Calculated properties

C_O with added H near the a-SiO2/a-InGaZnO4 interface, 6.7 Å into the a-InGaZnO4 from interface 2 / TASK (remark: one site in one model; a metastable level in HSE06; includes a wider rearrangement of the stack; an unsure charge correction; the same calculation in HSE06 missed its lab check) / transition level above valence band of amorphous InGaZnO4 (+4/+3): 1.15 eV